Computed values

non-crystalline Zn2SiO4, reaction Zn-O + NH3 → Zn-NH2 + H-O of one molecule with one Zn-O bond, at one 1.94 Å bond picked as typical, with the attacked Zn bonded to 4 O, and the leaving O to 1 Si and 2 Zn at angles of 106° and 113° to the bond, with the molecule beside it, before it reacts
functional: r²SCAN+rVV10
remark: a learned potential made the glass; other bonds change too
internuclear distance r between the attacked zinc and the leaving oxygen: 1.92 Å
Zn(attacked)–N(molecule) distance: 2.85 Å
internuclear distance r from the transferred H to the N of the attacking molecule: 1.02 Å
O···H distance (leaving atom to transferred atom): 2.72 Å